DFT results

According to r²SCAN+rVV10, orthorhombic Rb2S2TeTi [Cmcm, orthorhombic] has a theoretical density of 3.74 g/cc, an energy above the lowest-energy combination of other phases of -34 meV atom⁻¹ and a cohesive energy of the solid of 4.03 eV per atom. According to r²SCAN+rVV10, tetragonal CuGeInSe4 [I-4, tetragonal] has a theoretical density of 5.35 g/cc, an energy above the lowest-energy combination of other phases of -4 meV atom⁻¹ and a cohesive energy of the solid of 3.53 eV per atom. According to r²SCAN+rVV10, monoclinic Ga2MgN4Sn [Pc, monoclinic] has a theoretical density of 5.63 g/cc, an energy above the lowest-energy combination of other phases of 14 meV atom⁻¹ and a cohesive energy of the solid of 4.44 eV per atom. At the r²SCAN+U level, trigonal Ac3Fe2O9 [P-3m1, trigonal] shows a theoretical density of 8.64 g/cc, an energy above the lowest-energy combination of other phases of 53 meV atom⁻¹ and a Fermi-level density of states of 0.21 per eV per atom. At the r²SCAN level, orthorhombic Ga3Mg3Zn2 [Cmcm, orthorhombic] shows a theoretical density of 4.73 g/cc, an energy above the lowest-energy combination of other phases of 38 meV atom⁻¹, a cohesive energy of the solid of 2.20 eV per atom and a Fermi-level density of states of 0.29 per eV per atom. According to r²SCAN, Cr4SnS8 [F-43m] has a theoretical density of 3.79 g/cc, an energy above the lowest-energy combination of other phases of 16 meV atom⁻¹ and a cohesive energy of the solid of 4.03 eV per atom. At the r²SCAN+U level, triclinic Nb4O12SrV [P1, triclinic] shows a theoretical density of 4.91 g/cc and an energy above the lowest-energy combination of other phases of 89 meV atom⁻¹. At the r²SCAN level, tetragonal CoFe4Ge [P4/mmm, tetragonal] shows a theoretical density of 8.20 g/cc, an energy above the lowest-energy combination of other phases of 107 meV atom⁻¹, a cohesive energy of the solid of 4.56 eV per atom and a Fermi-level density of states of 0.46 per eV per atom.